r²SCAN run on Ag2 Cd1 Ga2 S8 Zn3 [P1, triclinic] finished: electron effective mass m* = 0.18 mₑ
PBEsol+SOC run on Rh2 Ru1 Sn3 U3 [P-6, hexagonal], +1% biaxial strain in the (0001) plane finished: density of states N(E) averaged over approximately EF ± 0.2 eV = 1.696 states/eV per atom, maximum atom-resolved spin moment = 1.555 μB, maximum absolute local orbital moment = 2.263 μB
r²SCAN run on C6 Fe1 Mn1 N6 Rb2 [Fm-3m, cubic], +0.5% uniaxial strain along [111] finished: atomic volume = 15.6 Å³/atom
r²SCAN run on Ag1 Cu1 [P21/m, monoclinic], +0.75% uniaxial strain along [001] finished: density of states N(E) averaged over approximately EF ± 0.2 eV = 0.296 states/eV per atom, ΔE vs. the undeformed cell = 0.224 meV/atom, applied uniaxial stress (σ > 0 for tension) = 0.748 GPa
HSE06 run on YNi3Si2 [P6/mmm], on the lattice of YRh3Si2 finished: density of states N(E) averaged over approximately EF ± 0.2 eV = 0.282 states/eV per atom, spin polarisation of the electronic states near the Fermi level = 20.75 %, maximum atom-resolved spin moment = 0.520 μB
MACE-MPA-0 (machine-learned potential) run on Nb1 Pd8 Ti1 [P4/m, tetragonal] finished: heat of formation = -0.44 eV per atom
DD-r²SCANH run on H1 In1 O3 Te1 [P-1, triclinic] finished: calculated band gap Eg = 3.67 eV
HSE06 run on Ga1 In2 S1 [Cmcm, orthorhombic], -2% biaxial strain in the (010) plane finished: atomic volume = 21.9 Å³/atom